First-principles data

| crystal | symmetry | case | functional | remark | result | measured |
|---|---|---|---|---|---|---|
| La5Ni6In11 | Cmmm | structure optimized with r2SCAN, axes chosen so that b > a > c | LAK | - | ballistic conductance per unit area across the (001) plane 0.243 ×10¹⁵ S/m²; ballistic conductance per unit area across the (100) plane 0.0972 ×10¹⁵ S/m²; ballistic conductance per unit area across the (010) plane 0.0939 ×10¹⁵ S/m²; ballistic conductance per unit area across the (110) plane 0.0986 ×10¹⁵ S/m²; ballistic conductance per unit area across the (101) plane 0.237 ×10¹⁵ S/m²; ballistic conductance per unit area across the (011) plane 0.237 ×10¹⁵ S/m² | - |
| B in place of one Al atom in the top plane of the Al/Rh-terminated RhAl(110) surface | - | - | rev-vdW-DF2 | this method missed its lab check on pure metals | substitution energy of B for Al (B referenced to gas-phase BH3 minus 3/2 H2, Al to solid Al) 1.57 eV; segregation energy relative to the equivalent site 4.3 Å below the surface (negative if this site is favored) -0.16 eV | - |
| Si28B24N54C8H10 model of amorphous SiBCN with 8 at.% hydrogen | - | one CH4 molecule, min.-energy site, 1 cell, d(center–nearest atom) = 3.06 Å in pristine glass, min. contact d(H···B) = 2.61 Å | PBE0-D3(BJ) on r²SCAN+rVV10 geometries | not checked against measurements; the glass is a bond-switching model; bonds of the glass change; for the intact gas, which may also react with the glass; counted from a lower form of the glass | binding energy of the dissolved species in the host (free gas as zero, negative if bound) -0.35 eV | - |
| amorphous InGaZnO4 (cooled at 270 K/ps) | - | Ga atom (bonded to 4 O; 2.46 Å from the defect) at interstitial H (charge -1; as a hydroxyl; nearest metals Ga at 2.5 Å, In at 2.7 Å, Zn at 3.0 Å, In at 3.4 Å and In at 3.5 Å) | r²SCAN | not checked against measurements; a learned potential made the glass; it may ionize in a larger cell; metals trap two of the electrons, and in HSE06 such forms are almost never as stable as charge +1; without the cell's charged background, about 0.2 eV higher per unit of positive charge; with the core hole its sign may differ | initial-state chemical shift of the Ga 1s binding energy from its mean in the defect-free film 0.28 eV; initial-state Ga 1s core-level shift (CLS) from the same atom's binding energy in the pristine structure 0.72 eV | - |
| inverse spinel Zn2SnO4 | P4_122 | Hf_Sn center | r²SCAN | - | Bader charge on Hf for defect charge state q = 0 2.69 e | - |
| N_O in a-In2O3 | - | on a fourfold-coordinated O site with In neighbors at 2.09, 2.14, 2.21 and 2.27 Å in the defect-free host | HISS | a learned potential made the glass; not checked against measurements, and a related check on crystals missed; a single hole may be bound too weakly; one site in one model | trap depth E_c − E_t (0/+) 0.39 eV; trap depth E_c − E_t (−/0) 1.11 eV; trap level E_t − E_v (0/+) 2.61 eV; trap level E_t − E_v (−/0) 1.89 eV | - |
| CuO | P4_2/mmc | - | rev-vdW-DF2 | not checked against measurements; open d shells are described poorly without a U | formation enthalpy -0.68 eV/atom | CuO (monoclinic, C2/c): formation enthalpy -0.8043 eV/atom (298 K) |
| solid GeBr4 | - | molecular crystal, space group Pa-3, 8 formula units per primitive cell | rev-vdW-DF2 | this method missed its lab check on differences between like compounds; probably too high, as the crystal has no thermal expansion or disorder | entropy of sublimation at 298 K and 1 bar 160 J/(mol K) | - |
| gas-phase dissociative electron attachment e⁻ + CF2=CFCH=CH2 → CF2CFCHCH + H⁻ | - | parent molecule: 1,1,2-trifluoro-1,3-butadiene | CCSD(T)//ωB97X-D3(BJ) | not checked against measurements | 0 K thermochemical threshold energy 4.10 eV | - |
| amorphous In-Ga-Zn oxide (In:Ga:Zn = 1:1:4) | - | Zn atom (bonded to 4 O; 3.50 Å from the defect) at an O vacancy holding one H (charge -1; as H on metal; the missing O was bonded to 1 In and 2 Zn; nearest metals Zn at 1.9 Å, Zn at 1.9 Å, In at 2.5 Å, Zn at 3.0 Å and Ga at 3.1 Å) | r²SCAN | such values missed their lab check; a learned potential made the glass; metals trap two of the electrons, and in HSE06 such forms are almost never as stable as charge +1; includes a lasting rearrangement of the glass | ⁶⁷Zn C_Q 23.4 MHz; EFG tensor asymmetry 0.36 | - |
| 4H-SiC | - | Mo_i center, lowest-energy configuration for each charge state | HSE06 | the spin is unsure; not checked against measurements | trap level E_t − E_v (+/2+) 0.84 eV; dε(+2/+1)/dP, referenced to the VBM 0 meV/GPa; pressure coefficient of E_C − ε(+2/+1) 2 meV/GPa | - |
| h-BN-like AlN with 8.33% Gd substitution on the cation sublattice, layers constrained to be planar | - | fully relaxed, single Al44Gd4N48 SQS | PBEsol | not checked against measurements | energy difference from the wurtzite phase, E − E_wurtzite 192.4 meV per formula unit | - |
| amorphous Ga-Zn-O with Ga:Zn = 5:1 | - | O atom (bonded to 2 Ga and 1 Zn; 2.70 Å from the defect) at interstitial H (charge -1; as H on metal; nearest metals Ga at 1.6 Å, Ga at 2.5 Å, Ga at 2.8 Å, Ga at 3.0 Å and Ga at 3.3 Å) | r²SCAN | not checked against measurements; a learned potential made the glass; usually not the lowest form at this charge; without the cell's charged background, about 0.2 eV higher per unit of positive charge; with the core hole its sign may differ | initial-state chemical shift of the O 1s binding energy from its mean in the defect-free film -0.40 eV; initial-state O 1s core-level shift (CLS) from the same atom's binding energy in the pristine structure 0.07 eV | - |
| Y,Ta co-doped antipolar orthorhombic Pbca HfO2 with 3.12% Y and 3.12% Ta on the cation sites | - | fully relaxed, single Hf30YTaO64 SQS | r²SCAN+rVV10 | not checked against measurements | calculated band gap (counting any defect levels) 4.30 eV | - |
| amorphous In-Ga-Zn oxide (In:Ga:Zn = 5:1:3) | - | O atom (bonded to 3 In at 2.11 to 2.16 Å), defect-free, quenched sample 2 | LAK on r²SCAN geometries | such values missed their lab check; a learned potential made the glass | ¹⁷O quadrupole coupling C_Q (eQV_zz/h) 3.76 MHz | - |
| crystalline silicon (Fd-3m) with 3.9×10²⁰ cm⁻³ of tellurium impurities occupying 0.781% of the lattice sites | - | periodic charge-neutral doping, pristine r2SCAN lattice constants, SOC not included | r²SCAN | not checked against measurements | rigid-band E_F − E_CBM of the pure host at equal electron concentration 0.237 eV; D(E_F) for rigid bands of the pure host at matched electron density 6e+21 per eV per cm³ | - |
| Si DB backed by three N atoms near the interface of Si3N4 with the polar faces of GaN | - | amorphous Si3N4 on GaN(000-1) (N face), interface no. 2, 5.1 Å from the interface into the Si3N4 | HISS | one site in one model; the glass itself may hold the carrier; the same calculation in HSE06 missed its lab check | thermodynamic charge transition level ε(0/-1) referenced to the GaN valence band maximum 3.48 eV | - |
| reaction COH(a) → CO(a) + H(a) on δ-Ni2Si(100), Ni termination, b < a < c axis convention | - | - | r²SCAN+rVV10//rev-vdW-DF2 | not checked against measurements | reaction energy with each species adsorbed separately -1.61 eV | - |
| non-crystalline SiO2 carrying 4.1 OH per nm² of surface | - | Hf atom (in ClHf; bonded to Cl, and to 3 O of the surface) of the adsorbed product of the step O-H* + (O)2HfCl2* → (O)3HfCl* + HCl (earlier: HfCl4 binds at O-H and loses Cl as HCl, then the grafted group loses Cl as HCl to another O-H), coverage = 0.69/nm2 | r²SCAN on r²SCAN+rVV10 geometries | one small patch, and a learned potential made the glass; the surface is metastable, as it has a lower form; the product may have lower forms | ground-state Bader charge of Hf 2.54 e; Bader charge on Hf in the core-hole state, including the charge of the hole 2.67 e; Bader electrons gained by the adsorbate upon core-hole creation (overestimates the charge transfer) 0.61 | - |
| Si0.5Ge0.5(100)-(2×1) slab with every dimer atom bonded to a single Cl | - | etch step (*Si)SiCl3 + HCl(g) → *SiH + SiCl4(g) (HCl breaking the last Si-Si back bond; once the site has reacted with 2 Cl2), A = 1.22 nm² per surface cell | r²SCAN+rVV10 | this method missed its lab check on barriers; a barrierless path may exist; a higher saddle may lie on the way; includes the strain of a crowded layer; one random arrangement of the alloy; other bonds change too; the saddle covers only a later part of the step; the saddle covers only part of the step | E_a,rev (from the adsorbed products) 2.81 eV | - |
| cation-deficient wurtzite Al0.67Sc0.33N with 2.08% of cation sites vacant to compensate Hf on 6.25% of cation sites | - | fully relaxed, single Al28Sc16Hf3N48 SQS | r²SCAN+rVV10 | - | ECN(N) 3.7; average bond length of N 1.960 Å | - |
| gas-phase reaction e + C6F14 → CF3CF2CFCF2CF2CF3 + F⁺ + 2e | - | parent molecule: perfluorohexane | ωB97M-V//ωB97X-D3(BJ) | - | 0 K thermochemical threshold energy 22.26 eV | - |
| aqueous cleavage of the Sn-O bond of Sn(OH)3-OGa(OH)2(H2O) (a cluster model of an oxide of In, Ga, Zn or Sn, such as IGZO or ITO) by HCl | - | via initial addition of the incoming ligand to the metal, 1 M etchant as a preformed complex, 3 added explicit waters | B3LYP-D4/C-PCM | this method missed its lab check; the metal has fewer neighbors than in many solids, so may react far more easily than its film; the metal may hold too few waters; ωB97M-V's barriers on metals are below measured ones; forms with a further bridge, which can be much lower, were left out | Gibbs free energy increase at 25 °C between the two points that define the ωB97M-V barrier 44.7 kJ mol⁻¹ | - |
| bare (110)-oriented tantalum surface | - | ordered monolayer of the thiol C12H26S (R-SH → RS* + ½ H2, R = dodecyl), coverage 3.72 molecules nm⁻², 2 per surface cell | rev-vdW-DF2 | this kind of calculation missed its lab check; such changes were mostly too negative | overlayer-induced change in work function ΔW -2.11 eV | - |
| SiMe3(NMe2) adsorbed on aminated monoclinic HfO2(001), with 3.8 bridging NH2 and 3.8 bridging OH per nm² | - | coverage 0.95 per nm², intact | r²SCAN+rVV10 | not checked against measurements; the surface is metastable, as it has a lower form | adsorption energy, defined as E(adsorbate/surface) − E(surface) − E(free adsorbate) -0.72 eV | - |
| reaction Al(C2H5)(hfac)* → Al(C2H5)* + hfac* on Al-terminated θ-CuAl2(001) | - | hfac: hexafluoroacetylacetonate | harmonic transition-state theory on optB88-vdW//rev-vdW-DF2 | the same calculation in rev-vdW-DF2 missed its lab check on barriers; no saddle was found on the path | log10 of the forward rate coefficient in s⁻¹ at 200 °C 0.9; log10 of the forward rate coefficient in s⁻¹ at 300 °C 3.3; log10 of the forward rate coefficient in s⁻¹ at 400 °C 5.0 | - |
| bare (110)-oriented molybdenum surface | - | surface Mo atom (bonded to 10 Mo, and to W of the adsorbate; level with the adsorbate-free surface's top heavy atom; one of 2 alike) beside reacted WCl5 (split into ClW (on Mo) and 4 × Cl (on Mo)), coverage = 0.89/nm2 | r²SCAN ΔSCF on r²SCAN+rVV10 geometries | its lab check passed, but had no case like this; other products may be lower | E_B(Mo 3d5/2) (E_F = 0, calibrated to one experimental line) 227.47 eV; Mo 3d5/2 core-level shift with respect to the substrate line -0.42 eV; initial-state part of BE(Mo 3d5/2) − BE(substrate Mo 3d5/2) -0.46 eV; Mo 3d5/2 core-level shift from the substrate line (final-state part only) 0.04 eV | - |
| the gas-phase dissociative electron attachment e⁻ + GeH2(PH3) → GeH2⁻ + PH3 | - | - | PBE0-D3(BJ)//ωB97X-D3(BJ) | not checked against measurements | 0 K thermochemical threshold energy -0.17 eV | - |
| bare (111)-oriented copper surface | - | Cl atom (bonded to 3 Cu of the surface) of the adsorbed product of the step MoCl5 → MoCl4* + Cl*, coverage = 1.14/nm2 | r²SCAN+rVV10 | the product may have lower forms | minimum adsorbate–substrate bond length d(Cl–Cu) 2.34 Å; largest Cl(adsorbate)–Cu(surface) bond distance 2.36 Å; height along the surface normal, measured from the adsorbate-free slab's topmost heavy atom 1.9 Å | - |
| diamond cubic Si | Fd-3m | Co on Si's site, charge -2, spin 3/2, about Td symmetry, nucleus: Si with 4 Si at 2.36 Å, 5.44 Å from the atom with the most spin, mean of 6 alike | DD-PBE0 on HSE06 geometries | sensitive to the k-mesh; the isotropic part lacks core polarization | ²⁹Si Fermi contact term -0.48 MHz; anisotropic ²⁹Si hyperfine constant b (A∥ = a + 2b) -0.08 MHz | - |
| gaseous GeBr4 | - | name: germanium tetrabromide | binary-encounter-Bethe (BEB) theory on Hartree-Fock orbitals with an ωB97M-V threshold | not checked against measurements | maximum of the total ionization cross section σ_ion(E) for electron collisions 18.1 Å²; electron energy at the ionization cross section maximum 62 eV | - |
| TiN(001)/monoclinic HfO2(010)/TiN(001) capacitor with excess oxygen (3.7 atoms/nm²) | - | O atom (bonded to 4 Hf at 2.05 to 2.22 Å; 2.6 Å from the defect's centre; 4.5 Å into the monoclinic HfO2(010) from the electrode's outer plane) at interstitial O (2.0 Å into the monoclinic HfO2(010) from the electrode's outer plane) in a stack | LAK ΔSCF on r²SCAN geometries | atoms' shifts narrowly missed their lab check; one small model of the interface; includes a wider rearrangement of the stack; the oxide's binding energies are probably too high | E_B(O 1s) relative to E_F, calibrated to one measured peak 531.32 eV | - |